Computed values

When PdIrF6 (R-3, #148) is calculated with DFT (r2SCAN), the mean atomic volume is 13.2 A^3/atom.
When TiMnAl2 (P4/mmm, #123) is calculated with DFT (PBEsol), the ρ (I ∥ a) at 300 K is 20 μΩ-cm and the electrical resistivity along the c axis at 300 K is 22 μΩ-cm.
We ran DFT (r2SCAN) on chalcopyrite ZnSnN2 (I-42d) (at 300 K) and found that its cutoff frequency for 50% of the phonon heat transport in 100 nm grains is 113 cm^-1 and its cutoff frequency for 90% of the phonon heat transport in 100 nm grains is 193 cm^-1.
We ran DFT (r2SCAN) on Sr3Ga3Ge2TaO14 (P321, #150) and found that its highest polar LO phonon frequency is 832 cm^-1.
When CuInSiS4 (I-4, #82) is calculated with DFT (r2SCAN), the average phonon frequency of the Cu atoms is 113 cm^-1, the average phonon frequency of the In atoms is 122 cm^-1, the average phonon frequency of the Si atoms is 389 cm^-1 and the average phonon frequency of the S atoms is 265 cm^-1.
When RbCuO (I4/mmm) (at 300 K) is calculated with DFT (r2SCAN), the a-axis lattice thermal conductivity is 1.9 W m⁻¹ K⁻¹, the lattice thermal conductivity along [010] is 1.9 W m⁻¹ K⁻¹ and the lattice thermal conductivity along [001] is 2.0 W m⁻¹ K⁻¹.
When LiScS2 (R-3m, #166) (at 300 K) is calculated with DFT (r2SCAN), the a-axis lattice thermal conductivity is 6.8 W m⁻¹ K⁻¹, the lattice thermal conductivity along [010] is 6.8 W m⁻¹ K⁻¹ and the lattice thermal conductivity along [001] is 2.5 W m⁻¹ K⁻¹.
When NaNiIO6 (P312, #149) is calculated with DFT (r2SCAN), the static k value is 8.5.